Calculated properties

When the (110) surface of RhAl in Pm-3m is calculated with r2SCAN+rVV10//rev-vdW-DF2 (remark: not checked against measurements), the work function Φ is 4.98 eV.